Calculated properties

1. Mg₃IrZn₈ [P3m1], neutral Zn on the Mg site (Zn_Mg) (next to 1 Ir, 3 Mg and 12 Zn), 36-atom cell, from the pure elements: DFT (r2SCAN) formation energy 0.77 eV
2. TaAu2Cu [P4/mmm]: hybrid DFT (HSE06) (remark: doubtful: it includes the strain energy of another functional's geometry) formation energy from the elements -0.05 eV/atom
3. ordered PbZr₀.₅Ti₀.₅O₃ [Pmm2], F incorporated on the O sublattice (F_O) (next to 2 Ti), 8.33% F: DFT (LDA) total spin magnetic moment of the cell 0.930 Bohr magnetons, maximum atom-resolved spin moment 0.541 Bohr magnetons
4. tetragonal SrTiO₃ [I4/mcm], Mo incorporated on the Ti sublattice (Mo_Ti), 1 in 8: DFT (r2SCAN) total spin magnetic moment of the cell 2 Bohr magnetons, maximum atom-resolved spin moment 0.936 Bohr magnetons